bilayer of H-MoSTe (Te-Mo-S from the bottom) on H-MoSTe (S-Mo-Te from the bottom) in AbA BaB stacking, stacking order: bottom → top, anions: uppercase by rev-vdW-DF2 in Quantum ESPRESSO on VASP's geometries (remark: not checked against measurements; a Janus layer's step is sensitive to this code's pseudopotentials) => electrostatic potential difference (vacuum above minus vacuum below) -0.4 mV
Ni(111) carrying one adatom, reaction Ni* + 2 HCl(g) + TMEDA(g) → NiCl2(TMEDA)(g) + H2(g) (TMEDA = tetramethylethylenediamine) at the added Ni atom (originally bonded to 3 Ni), cell area 1.30 nm² by rev-vdW-DF2//r²SCAN+rVV10 (remark: not checked against measurements) => overall reaction energy per removed atom -1.68 eV
bare Pt(111) surface, ordered monolayer of the carboxylic acid C11H5F17O2 (R-COOH → RCOO* + ½ H2, R = 1H,1H,2H,2H-perfluorodecyl) by r²SCAN+rVV10 on rev-vdW-DF2 geometries (remark: this kind of calculation missed its lab check) => SAM packing density with the lowest energy per adsorbate (2.5 vs 3 vs 3.75) 3.00 molecules/nm²
LaAlO3 in non-crystalline form, reaction Al-O + H2O → Al-OH + H-O of one molecule with one Al-O bond, arithmetic mean across 3 typical bonds by PBE0-D3(BJ) on r²SCAN+rVV10 geometries (remark: barely checked against measurements; a learned potential made the glass; probably about 0.2 eV too low, to judge by coupled cluster on molecules; the search is unsure in glasses with a metal; many such bonds gave no path; at some sites the attacked bond doesn't fully break) => energy of the transition state with respect to the separated reactants (free molecule and glass) 1.13 eV
AlOs (space group Pm-3m), Au incorporated on the Al sublattice by DFT-r2SCAN (remark: not checked against measurements) => solution energy of Au relative to bulk Au and bulk Al 3.11 eV
polar orthorhombic ZrO2 (space group 29) with cation-site Sr at 6.25% and compensating O vacancies on 3.12% of the O sublattice, film orientation (001), biaxial strain +2%, one Zr30Sr2O62 SQS, switching path: uniform, via Pbcm, oxygen through the cation planes by r²SCAN+rVV10 => volume per cation site (TS) 34.46 Å^3, computed electronic band gap (at the transition state) 3.64 eV
a-Ga-Zn-O (cation ratio Ga:Zn = 1:5), O atom (bonded to 4 Zn; 3.52 Å from the defect) at interstitial H (charge -1; as a hydroxyl; nearest metals Zn at 2.3 Å, Zn at 2.3 Å, Zn at 2.4 Å, Zn at 2.6 Å and Zn at 2.9 Å) by DFT-r2SCAN (remark: such values missed their lab check; a learned potential made the glass; it may ionize in a larger cell; metals trap two of the electrons, and in HSE06 such forms are almost never as stable as charge +1; includes a lasting rearrangement of the glass) => C_Q(¹⁷O) -1.87 MHz, EFG asymmetry parameter η 0.18
amorphous SiO2 with 4.1 OH/nm², band of the Si-O stretch of OH bonded to Si (mixed with the bend of OH bonded to Si; motion of the slab's own bonds; the higher in wavenumber of 2 such; one mode per cell) at the reacting site before the step O-H* + Si(nPr)(OMe)3 → O-Si(OMe)3* + C3H8, simulation cell of 1.5 nm² by r²SCAN+rVV10 (remark: such values missed their lab check in r2SCAN+rVV10; one small patch, and a learned potential made the glass) => harmonic frequency 1063 cm⁻¹